Computed values

Calculations on VNi4Zn3 (space group P4/mmm, No. 123) with DFT-r2SCAN yield a lightness (L*) of 82, an a* coordinate in CIELAB color space of -1, a CIELAB b* of 8 and a CIELAB chroma C* of 8.
Calculations on SrMgAg4Sn2 (space group R-3m, No. 166) with DFT-r2SCAN yield a lightness (L*) of 80, an a* coordinate in CIELAB color space of 1, a CIELAB b* of 0.00 and a CIELAB chroma C* of 1.
Calculations on Zr3AgO (space group Cmcm, No. 63) with DFT-r2SCAN yield a lightness (L*) of 81, an a* coordinate in CIELAB color space of -1, a CIELAB b* of 4 and a CIELAB chroma C* of 4.
With DFT-r2SCAN, we obtain for YScRh4Ga2 (space group P4/mmm) a lightness (L*) of 72, an a* coordinate in CIELAB color space of 15, a CIELAB b* of -1 and a CIELAB chroma C* of 15.
Calculations on ScZnSi (space group Pnma, No. 62) with DFT-r2SCAN yield a lightness (L*) of 75, an a* coordinate in CIELAB color space of 1, a CIELAB b* of 2 and a CIELAB chroma C* of 2.
Calculations on YTiPd6 (space group P4/mmm, No. 123) with DFT-r2SCAN yield a lightness (L*) of 81, an a* coordinate in CIELAB color space of 5, a CIELAB b* of 4 and a CIELAB chroma C* of 7.
With DFT-r2SCAN, we obtain for Ti5Mo (space group P4/mmm, No. 123) a lightness (L*) of 76, an a* coordinate in CIELAB color space of 3, a CIELAB b* of 0.00 and a CIELAB chroma C* of 3.
Calculations on Sr3PdAs4 (space group Immm, No. 71) with r2SCAN+rVV10 yield a lightness (L*) of 64, an a* coordinate in CIELAB color space of 2, a CIELAB b* of -1 and a CIELAB chroma C* of 2.
With DFT-r2SCAN, we obtain for CaBe2Ge2-type SrPd2Sb2 a lightness (L*) of 76, an a* coordinate in CIELAB color space of 3, a CIELAB b* of 36 and a CIELAB chroma C* of 36.
Calculations on CaNiPt (space group Imma, No. 74) with DFT-r2SCAN yield a lightness (L*) of 79, an a* coordinate in CIELAB color space of 1, a CIELAB b* of 6 and a CIELAB chroma C* of 6.
Calculations on Sr2Au3Al4Ge (space group P-4m2, No. 115) with DFT-r2SCAN yield a lightness (L*) of 79, an a* coordinate in CIELAB color space of 2, a CIELAB b* of 2 and a CIELAB chroma C* of 3.
Calculations on LaYGe2 (space group Amm2, No. 38) with DFT-r2SCAN yield a lightness (L*) of 73, an a* coordinate in CIELAB color space of -1, a CIELAB b* of -1 and a CIELAB chroma C* of 2.
Calculations on Ca4Ag2AuZn (space group R-3m, No. 166) with DFT-r2SCAN yield a lightness (L*) of 75, an a* coordinate in CIELAB color space of 3, a CIELAB b* of 1 and a CIELAB chroma C* of 3.
With DFT-r2SCAN, we obtain for Sr2NiAuAs2 (space group P-6m2, No. 187) a lightness (L*) of 67, an a* coordinate in CIELAB color space of -5, a CIELAB b* of 3 and a CIELAB chroma C* of 6.
With DFT-r2SCAN, we obtain for SnTaS2 (space group P63/mmc) a lightness (L*) of 70, an a* coordinate in CIELAB color space of 7, a CIELAB b* of 6 and a CIELAB chroma C* of 9.
With DFT-r2SCAN, we obtain for VAlAsO (space group P4/nmm, No. 129) a lightness (L*) of 75, an a* coordinate in CIELAB color space of -6, a CIELAB b* of 5 and a CIELAB chroma C* of 7.
With DFT-r2SCAN, we obtain for Sr3Ag4Ga2 (space group C2/m) a lightness (L*) of 84, an a* coordinate in CIELAB color space of -2, a CIELAB b* of 0.00 and a CIELAB chroma C* of 2.
Calculations on Zr5NiSb3 (space group P63/mcm) with DFT-r2SCAN yield a lightness (L*) of 75, an a* coordinate in CIELAB color space of 1, a CIELAB b* of 4 and a CIELAB chroma C* of 4.
Calculations on TaCr4Al (space group F-43m, No. 216) with DFT-r2SCAN yield a lightness (L*) of 84, an a* coordinate in CIELAB color space of -1, a CIELAB b* of 2 and a CIELAB chroma C* of 2.
Calculations on Ba2AuZn4Ga3 (space group P-4m2, No. 115) with DFT-r2SCAN yield a lightness (L*) of 82, an a* coordinate in CIELAB color space of 1, a CIELAB b* of 7 and a CIELAB chroma C* of 7.
With DFT-r2SCAN, we obtain for Ni8As2P (space group Immm, No. 71) a lightness (L*) of 79, an a* coordinate in CIELAB color space of 0.00, a CIELAB b* of 8 and a CIELAB chroma C* of 8.
Calculations on Nb2NiPd (space group P4/mmm, No. 123) with DFT-r2SCAN yield a lightness (L*) of 82, an a* coordinate in CIELAB color space of 4, a CIELAB b* of 5 and a CIELAB chroma C* of 6.
With DFT-r2SCAN, we obtain for Nb3WMo (space group C2/m) a lightness (L*) of 80, an a* coordinate in CIELAB color space of 2, a CIELAB b* of 0.00 and a CIELAB chroma C* of 2.
With DFT-r2SCAN, we obtain for NaCl-type AmS a lightness (L*) of 59, an a* coordinate in CIELAB color space of 3, a CIELAB b* of 11 and a CIELAB chroma C* of 11.